{"compound": "IrAuZn2", "space_group": "P4/mmm", "method": "r²SCAN", "real relative permittivity (n² − k²) at 633 nm": 2.4, "optical dielectric constant (imaginary part, 633 nm)": 19}
{"compound": "CaZnOS", "space_group": "Pca21", "method": "r²SCAN", "a-axis hole mass mh,a [m_e]": 0.60, "mh* along b [m_e]": 1.8, "c-axis hole mass mh,c [m_e]": 1.8}
{"compound": "YbAgSe2", "space_group": "P2_12_12_1", "method": "r²SCAN+rVV10", "average QTAIM charge of Ag [e]": 0.34, "average QTAIM charge of Yb [e]": 1.73, "average QTAIM charge of Se [e]": -1.03}
{"compound": "La2Au3", "space_group": "I4/mmm", "method": "r²SCAN", "formation enthalpy [eV atom⁻¹]": -0.85}
{"compound": "SrSnP", "space_group": "P4/nmm", "method": "r²SCAN+rVV10", "formation enthalpy [eV atom⁻¹]": -0.89}
{"compound": "K2PoTeO6", "space_group": "Fm-3m", "method": "r²SCAN", "VB1–VB2 splitting [eV]": 0.26}
{"compound": "C5H15Cl2NPW", "space_group": "P-1", "method": "r²SCAN+rVV10", "⟨V_Bader⟩(N) [Å3]": 13.2, "⟨V_Bader⟩(H) [Å3]": 6.7, "⟨V_Bader⟩(W) [Å3]": 16.4, "⟨V_Bader⟩(C) [Å3]": 11.3, "⟨V_Bader⟩(P) [Å3]": 10.3, "⟨V_Bader⟩(Cl) [Å3]": 30.9}
{"compound": "Sr3Al11", "space_group": "Immm", "method": "r²SCAN", "average volume per atom [Å³ per atom]": 21.8}